When ordered LuGa0.5Al0.5O3 (space group Cm, #8) is calculated with LAK (remark: doubtful: it includes the strain energy of another functional's geometry), the ΔHf is -3.24 eV/atom.